Formula; Space group; Theory; Electron effective mass m* [mₑ]
Bi₂ZnCaSr; Cmc2₁, No. 36; r2SCAN+rVV10; 0.28
Ra2ThS4; Pbam; r2SCAN+rVV10; 0.74